We ran PBEsol on randomly placed Pt atoms on Ru sites in RuAl [Pm-3m] (2.8 per 100 lattice sites, or 6% of the Ru sites) and found that its typical spacing from one platinum atom to the closest other platinum atom is 4.67 Å, its typical distance d(Pt–Ru) to the closest Ru atom is 2.95 Å, its typical distance d(Pt–Al) to the closest Al atom is 2.61 Å, its typical spacing from one ruthenium atom to the closest other ruthenium atom is 2.97 Å, its typical distance d(Ru–Al) to the closest Al atom is 2.56 Å and its typical spacing from one aluminum atom to the closest other aluminum atom is 2.94 Å.
We ran r²SCAN+rVV10 on the reaction Si-O + NH3 → Si-NH2 + H-O of one molecule with one Si-O bond in HfSiO4 glass (in the pre-reaction complex at a representative 1.59 Å Si–O bond, attacked Si coordinated by 4 O, leaving O by 1 Si and 1 Hf at 157° to the bond) (remark: a learned potential made the glass; other bonds change too) and found that its Si–O distance (attacked atom to leaving atom) is 1.59 Å, its distance from the molecule-derived N to the attacked Si site is 3.84 Å, its separation of the migrating hydrogen from the molecule-derived nitrogen is 1.02 Å and its distance d(O–H) between the leaving and transferred atoms is 3.09 Å.
We ran transition-state theory on r²SCAN+rVV10 with PBEsol's prefactor on a single Cu adatom at a triangular-microfacet step edge (B step) on the (0001) face of Ti (remark: this method missed its lab check on barriers) and found that its Γ_hop per path on the terrace at 25 °C is 3.8e+10 s⁻¹ and its Γ_hop per path on the terrace at 100 °C is 8.2e+10 s⁻¹.
When a Ga atom (bonded to 5 O at 1.84 to 1.99 Å) in amorphous In-Ga oxide (In:Ga = 1:5) (defect-free, quenched sample 7) is calculated with LAK on r²SCAN geometries (remark: such values missed their lab check; a learned potential made the glass), the ⁷¹Ga NMR quadrupolar coupling parameter C_Q is -10.7 MHz.
We ran r²SCAN-D4/SMD//B3LYP-D4 with no outer waters on the aqueous conversion of [Hf(H2P2O7)(OH)2(H2O)4] (capped trigonal prismatic, singlet, ligand bound by 1 phosphoryl O, protonated at phosphoryl O ×2) to [Hf(HP2O7)(OH)(H2O)3] (pentagonal bipyramidal, singlet, ligand bound by 3 phosphoryl O, protonated at phosphoryl O) (balanced by liquid water; ligand, in any protonation state: pyrophosphate) (remark: not checked against measurements) and found that its standard Gibbs free energy change at 25 °C is -5.8 kJ mol⁻¹.
We ran DD-r²SCAN on Ti_Si-V_N in β-silicon nitride (at the N site with 3 Si neighbors (average distance 1.73 Å), spin moment 0 μB in the +3 charge state and 1 μB in the +2 charge state, with the +3 charge state in a metastable structure) (remark: one charge is never the lowest (negative U); such values missed their lab check) and found that its vertical transition energy for radiative electron capture, initial charge state +3 is 5.18 eV and its vertical photoionization energy for hole emission from charge state +3 is 1.77 eV.
When a Ga atom (bonded to 4 O; 3.51 Å from the defect) at two interstitial H from a split H2 (charge 0; as one H on metal and a hydroxyl; the metals nearest to either H are Zn at 1.6 Å, Ga at 2.4 Å, Zn at 2.5 Å, Ga at 2.6 Å and Zn at 2.7 Å) in low-density amorphous InGaZnO4 (5.53 g/cm³) is calculated with r2SCAN (remark: not checked against measurements; a learned potential made the glass; with the core hole its sign may differ), the ΔE_B(Ga 1s, initial state) with respect to the pristine-film Ga average is -0.15 eV and the Ga 1s binding energy shift in the initial-state approximation, relative to the same atom without the defect is -0.10 eV.
We ran r2SCAN on the F-43m SiGe host with zinc incorporated at 3.12% of the germanium lattice positions (7.3×10²⁰ cm⁻³) (chemically ordered alloy, periodic neutral impurities, r2SCAN lattice of the undoped host, spin-orbit coupling neglected) (remark: not checked against measurements; the band is ill-defined at some k-points) and found that its v_doped/v_undoped (band velocity at the Fermi surface, supercell folding corrected) is 0.96, its unfolded spectral weight at the Fermi level is 70 %, its proportion of the band's wavefunction weight on Zn sites at E = E_F is 9.4 % and its contribution of the replaced host atom to the band at the Fermi surface before doping is 1.9 %.
We ran HSE06 on Ag_Ge in germanium (at the experimental lattice constants, -2 charge state, spin-1/2, near-Cs symmetry) (remark: probably depends on the cell's size; sensitive to the k-mesh) and found that its summed spin population Σρ(Ag) is 0.14 electrons and its summed spin population Σρ(Ge) is 0.86 electrons.
When a surface W atom (bonded to 10 W, and to Al of the adsorbate; level with the adsorbate-free surface's top heavy atom) beside intact adsorbed AlMe2Cl on W(110) (clean surface) (coverage 0.88 × 10¹⁴ cm⁻²) is calculated with r²SCAN+rVV10 (remark: at best metastable, as a reacted form is lower), the min. W-W bond distance is 2.68 Å, the largest bond length d(W–W) is 3.17 Å and the W–Al(ads) bond length is 2.74 Å.
We ran HSE06 on Ti_Si-F_i in 4H-silicon carbide [P63mc] (4H polytype, charge 0, spin 1/2, on the quasi-cubic site of Si, about Cs symmetry, nucleus: C with 4 Si at 1.86 to 1.89 Å, 3.86 Å from the atom with the most spin, mean of 2 alike) (remark: this charge is never the stable one) and found that its isotropic HFCC for ¹³C is 13.5 MHz, its ¹³C anisotropic hyperfine parameter b (A∥ = a + 2b) is 0.79 MHz, its atomic spin population (Voronoi partitioning) is 0.007 electrons, its integrated s spin density inside the atomic PAW sphere is 0.002 electrons and its p-projected spin magnetization within the atom's PAW sphere is 0.004 electrons.
When the insertion reaction CoCl2 + SiF2 → Co(SiClF2)Cl in the gas phase is calculated with transition-state theory with Eckart tunneling on r²SCAN-D4//ωB97X-D3(BJ) (remark: the same calculation in ωB97M-V missed its lab check on rates; in ωB97M-V at 300 °C it's limited by collisions, so only an upper bound; overstated, as the saddle lies below the reactants; may be far slower at low pressure), the log₁₀ of the second-order rate constant (cm³ molecule⁻¹ s⁻¹) in the infinite-pressure limit at 100 °C is -9.5, the log₁₀ of the second-order rate constant (cm³ molecule⁻¹ s⁻¹) in the infinite-pressure limit at 200 °C is -9.4, the log₁₀ of the second-order rate constant (cm³ molecule⁻¹ s⁻¹) in the infinite-pressure limit at 300 °C is -9.4 and the log₁₀ of the second-order rate constant (cm³ molecule⁻¹ s⁻¹) in the infinite-pressure limit at 400 °C is -9.3.
We ran LAK with a full core hole on r²SCAN geometries on the mean spectrum of 8 random O atoms in amorphous indium gallium zinc oxide with an atomic ratio of In:Ga:Zn = 1:4:1 (quenched, defect-free, sample ID 2, 1 eV broadening applied, energy calibrant: measured ZnO peak) (remark: not checked against measurements; a learned potential made the glass) and found that its O K-edge peak absorption cross section (single peak) is 1.08 Mb.
When Hf_Al-S_N in aluminum nitride (charge 0, spin 1, about C3v symmetry, nucleus: Al with 4 N at 1.84 to 1.91 Å, 3.2 Å from the atom with the most spin, mean of 6 alike) is calculated with PBEsol on HSE06 geometries (remark: the sign means little, as η is near 1), the ²⁷Al C_Q is -3.28 MHz.
We ran ωB97M-V//ωB97X-D3(BJ) on gaseous Cu(acac)(OOH) (acac: acetylacetonate) and found that its 2S+1 (ground state) is 2.
We ran r2SCAN on Mn_Ga-Si_Ga in gallium(III) nitride (charge 0, Cs symmetry, local vibrational mode: the 3rd highest of 8, mainly a stretch of N-Si) (remark: may lie within the host's longitudinal optical band) and found that its harmonic vibrational wavenumber is 769 1/cm, its harmonic frequency with the defect's ²⁸Si replaced by ³⁰Si is 766 1/cm and its ν̃_harm (¹⁴N → ¹⁵N at an N 1.78 Å from the defect Si) is 755 1/cm.
When the transition state of the gas-phase protolysis TaH2(NH2)Cp2 + NH3 → TaH(NH2)2Cp2 + H2 (singlet pathway) is calculated with ωB97X-D3(BJ), the magnitude of ν_imag is 877 1/cm, the tantalum–hydrogen interatomic distance for the additional bond joining the reactants is 2.00 Å, the Mayer bond order of the additional Ta–H bond between the two reactants is 0.26 and the Hirshfeld charge of the first reactant fragment is 0.07 e.
We ran r2SCAN on an O atom (bonded to 2 In and 1 Ga; 2.58 Å from the defect) at an O vacancy with one H 2.1 Å away (charge -1; as H on metal; the missing O was bonded to 1 In and 2 Ga; the metals nearest to the vacant site are Ga at 1.4 Å, In at 1.7 Å, Ga at 2.5 Å, Ga at 3.4 Å and Ga at 3.4 Å) in amorphous indium gallium oxide with an atomic In:Ga ratio of 1:1 (remark: not checked against measurements; a learned potential made the glass; the structure isn't a minimum in HSE06; metals trap two of the electrons, and in HSE06 such forms are almost never as stable as charge +1; without the cell's charged background, about 0.2 eV higher per unit of positive charge; with the core hole its sign may differ) and found that its ΔE_B(O 1s, initial state) with respect to the pristine-film O average is 0.23 eV and its O 1s binding energy shift in the initial-state approximation, relative to the same atom without the defect is 0.22 eV.
When a C atom (bonded to 1 C at 1.56 Å and 3 Si at 1.90 to 1.95 Å; bonded to the added C; 1.1 Å into the 4H-SiC from the interface) at interstitial C (charge -1; spin moment 1 μB; 0.9 Å into the 4H-SiC from the interface) in a stack of SiO2 on 4H-SiC(1-100) is calculated with PBEsol ΔSCF on HSE06 geometries (remark: atoms' shifts narrowly missed their lab check; one small model of the interface; includes a wider rearrangement of the stack; atoms move off their sites), the C 1s initial-state shift referenced to the same atom without the defect is 0.32 eV and the final-state relaxation contribution to the C 1s BE shift vs. the same atom with no defect is -0.13 eV.
When Ru_i in amorphous Ta4N5 (relaxed from the largest voids, site-averaged) is calculated with RPBE on r²SCAN geometries (remark: the same calculation in r2SCAN missed its lab check; a learned potential made the glass; an estimate, as the glass settled further at some sites; the glass settled further at some sites; single hops understate the barrier to diffusion), the E_sol at the TS of the minimum-barrier hop (vs. bulk Ru) is 2.18 eV.
We ran ωB97M-V/C-PCM//B3LYP-D4 on In-As bond oxidation in an aqueous medium with H2O2 as the oxidizing agent (InAs represented by an In(OH)2(H2O)-AsH2 cluster) (microsolvated by 4 additional H2O, c(etchant) = 1 mol/L, oxidation in multiple steps) (remark: this method missed its lab check; probably too high, as this functional overestimates saddles with a long O-O bond; includes the metal's uptake of water; the metal may hold too few waters) and found that its ΔG_TS1 relative to infinitely separated reactants (As-O made, O-O broken, 2 H transferred), 25 °C is 94.7 kJ mol⁻¹.
We ran ωB97X-D3(BJ) on the product complex of the gas-phase protolysis Cu(dmap)2 + HCOOH → Cu(HCOO)(dmap) + Hdmap (doublet; Hdmap: 1-dimethylamino-2-propanol, dmap: 1-dimethylamino-2-propoxide) and found that its S − S(separated reactants) at 298 K and 1 bar is -180.9 J/(mol K), its Hirshfeld charge of the first reactant fragment is 0.32 e and its fragment spin population of reactant 1 is 0.95.
When a hydroxyl's O at interstitial H (charge -1; with two electrons trapped on metals) in amorphous In-Ga-Zn oxide (In:Ga:Zn = 3:1:2) is calculated with r²SCAN ΔSCF (remark: a learned potential made the glass; without the cell's charged background, about 0.2 eV higher per unit of positive charge; most sites may ionize in a larger cell; some sites aren't minima in HSE06; some sites include a lasting rearrangement of the glass; most sites are probably less stable than at charge +1), the relative O 1s binding energy (O mean in the defect-free film set to zero), mean across the 3 sites with 1 In + 2 Zn coordination is 0.95 eV.
When a single adsorbed manganese atom on (110)-oriented copper strained 3% in biaxial tension is calculated with transition-state theory on r²SCAN+rVV10 (remark: not checked against measurements; the adatom is metastable, as it's lower once it enters or rearranges the surface), the adatom hop rate per path along the second-easiest diffusion direction at 25 °C is 9.6e-07 s⁻¹, the adatom hop rate per path along the second-easiest diffusion direction at 100 °C is 0.0050 s⁻¹, the adatom hop rate per path along the second-easiest diffusion direction at 250 °C is 88 s⁻¹ and the adatom hop rate per path along the second-easiest diffusion direction at 400 °C is 20000 s⁻¹.
We ran LAK on r²SCAN geometries on an O atom (bonded to 3 In; 3.74 Å from the defect) at interstitial H (charge +1; as a hydroxyl; nearest metals Zn at 2.4 Å, In at 2.6 Å, In at 2.7 Å, In at 2.7 Å and Zn at 3.0 Å) in amorphous indium zinc oxide with an atomic In:Zn ratio of 2:1 (remark: such values missed their lab check; a learned potential made the glass; includes a lasting rearrangement of the glass) and found that its NQCC C_Q for ¹⁷O is 4.51 MHz.
We ran ωB97M-V/SMD//B3LYP-D4 on the cleavage of the In–O bond by H3PO4 in water for the In(OH)2(H2O)-OIn(OH)2(H2O) cluster model of In2O3 (3 added explicit waters, c(etchant) = 1 mol/L, via initial addition of the new group to the metal) (remark: this method missed its lab check; the metal has fewer neighbors than in many solids, so may react far more easily than its film; the metal may hold too few waters; ωB97M-V's barriers on metals are below measured ones; forms with a further bridge, which can be much lower, were left out) and found that its Gibbs free energy barrier at 25 °C (largest rise from the reactants or any preceding minimum) is 46.1 kJ mol⁻¹ and its per-bond log10 TST rate (rate in s⁻¹) for 1 M etchant at T = 25 °C is 4.7.
When the reaction SiCl4* → SiCl3* + Cl* on Si-terminated tetragonal MoSi2(112) precovered with 16.9 Si per nm² (1.24 nm² cell) is calculated with harmonic transition-state theory on rev-vdW-DF2 (remark: this method missed its lab check on clean surfaces' barriers; the layer has a lower arrangement that the search missed; the surface itself rearranges; counts from the reactant's rearranged layer; DFT didn't follow the whole path; may be too fast, as any rise to the separated fragments isn't counted), the log10 of the reactive sticking coefficient at 300 °C is -3.2.
When a neutral Al atom on Ga's site in clean GaAs(001)-c(4×4)β, strained by +3.0% in its plane (cell cross-section 1.35 nm² parallel to the surface) is calculated with ωB97M-V//r²SCAN+rVV10 (remark: r2SCAN+rVV10 missed its lab check), the E_seg (atomic layer 9 → 3, negative = favorable) is 0.02 eV, the energy change on moving the solute from the ninth to the fifth atomic layer (negative if favourable) is -0.02 eV and the E_seg (atomic layer 9 → 7, negative = favorable) is 0.00 eV.
We ran HSE06 on r²SCAN geometries on a Ga atom (bonded to 4 O; 2.95 Å from the defect) at an O vacancy holding two H (charge +2; as one H on metal and a hydroxyl; the missing O was bonded to 2 Ga and 1 Zn; nearest metals Ga at 1.6 Å, Zn at 2.7 Å, Ga at 2.8 Å, Ga at 2.8 Å and Ga at 3.1 Å) in amorphous indium gallium zinc oxide with an atomic ratio of In:Ga:Zn = 1:2:1 (remark: such values missed their lab check; a learned potential made the glass) and found that its ⁷¹Ga NMR quadrupolar coupling parameter C_Q is 11.5 MHz.
When the reaction Al(N(CH3)2)(EtCp)* → Al(EtCp)* + N(CH3)2* on Al-terminated Ni2Al3(10-11) is calculated with RPBE//rev-vdW-DF2, the energy barrier for the surface reaction from the adsorbed initial state is 0.61 eV.
When one Xe atom in silicon (amorphous, hydrogenated, 10 at.% H, cell formula H12Si108) is calculated with r²SCAN+rVV10 (remark: not checked against measurements; a learned potential made the glass; in some cells what the saddle joins is unconfirmed, or the barrier is only a lower bound for its path, or another electronic state may be lower, or a lower path may be missing, or one of the path's saddles is unconfirmed, so the barrier may be too low), the gas permeation barrier, taken as the maximum insertion energy along the easiest path through the glass with respect to the free gas (median of 5 supercells) is 6.20 eV, the E_top − E_gas for permeation, ZPE included (highest point of the easiest path through the glass above the free-gas level, 5-cell median) is 6.22 eV, the diffusion energy barrier ΔE_diff (top of the easiest pathway through the glass, with the lowest-energy site as zero), median value for 5 cells is 5.92 eV and the E_top − E_site for diffusion, ZPE included (highest point of the easiest path through the glass above the lowest-energy site, 5-cell median) is 5.92 eV.
We ran rev-vdW-DF2 on an ordered monolayer of the phosphonic acid C11H23O3P (R-PO(OH)2 → RPO3H* + ½ H2, R = undec-10-enyl) on unmodified rhodium (111) (surface density 4.02 molecules per nm², 1 in each cell) (remark: this kind of calculation missed its lab check) and found that its coating thickness t (highest atom of the surface before coating to highest atom of the monolayer, H ignored) is 12.6 Å.